Crystal	Space group	Case	Functional	Result
PtGa2O5	C2/m, no. 12	-	r2SCAN	magnetic moment per atom 0.00 μ_B/atom
Sr4Ta2O9	P-3c1, no. 165	-	HSE06	magnetic moment per atom 0.00 μ_B/atom
CuB3P2S2	P-4m2	(114) surface	r2SCAN	ionisation energy 5.23 eV
HfTaZnGa4Ge	Pmm2, no. 25	(1 1 2) surface plane	r2SCAN	surface energy 1.40 J m⁻²